(11-20) GaAl2As2P surface (P3m1), film thickness 7.9 Å by GGA-PBEsol → theoretical band gap E_g 1.06 eV
Nb6Fe7 (R-3m) by optB86b-vdW → theoretical band gap E_g 0.00 eV
InGa5Se6 (Cm), atomically thin sheet, 2 ML by r2SCAN+D3(BJ) (remark: doubtful) → ionization energy 5.68 eV
hcp lithium metal (P6_3/mmc) by TPSS → DOS near E_F (about ±0.4 eV) 0.464 states/eV per atom
TiRuGe (P4/nmm), Zn-on-Ge substitution (ZnGe), 1 out of 8 by rev-vdW-DF2 → DOS near E_F (about ±0.4 eV) 0.578 states/eV per atom
(001) body-centered tetragonal indium surface, film thickness 6.5 Å by GGA-PBE → WF 4.10 eV [measured: In (I4/mmm): work function = 4.1 eV (approximate)]
zinc thioaluminate (I-4) by HSE06@PBE → theoretical width of the largest electronic gap close to E_F 4.292 eV, theoretical ε(lowest unoccupied) − ε(highest occupied) 4.292 eV [measured: ZnAl2S4 (spinel, Fd-3m): band gap = 3.42 eV]
Ti3Ni3Al2 (Pm), Cu-on-Ni substitution (CuNi) (site 2 of 3), doped with 16.7% copper by r²SCAN → DOS near E_F (about ±0.4 eV) 0.882 states/eV per atom
HfZrS4 (P2/m), atomically thin sheet, 1L by PET-OMat-S+D3(BJ) (machine-learned potential) → ΔE_f -1.59 eV/atom
(10-10) Ti3CN2 surface (P-3m1), film thickness 10.4 Å by GGA-PBEsol → DOS near E_F (about ±0.2 eV) 0.388 states/eV per atom
VF3 (R-3c) by HSE → net spin moment 0.50 μ_B/atom
rhombohedral Sb (R-3m) by GGA-PBE (remark: doubtful) → DOS near E_F (about ±0.4 eV) 0.180 states/eV per atom
TiGeSi, slab model of the (001) surface, film thickness ~9 Å, plane indexed on the ordered lattice, Pd replacing the outermost Ge atoms by BLYP → WF 3.92 eV
(11-20) GeSi3C3Sn surface (P3m1), film thickness 6.8 Å by GGA-PBE → theoretical band gap E_g 0.00 eV
Cd3In2SnO8 (Cm) by HSE06@PBE → theoretical band gap E_g 1.66 eV
FeBC (P63mc) by MACE-MPA-0 (machine-learned potential) (remark: doubtful: it relaxed to a cell whose proportions differ from the given one's by over 8%) → volume 7.0 A^3/atom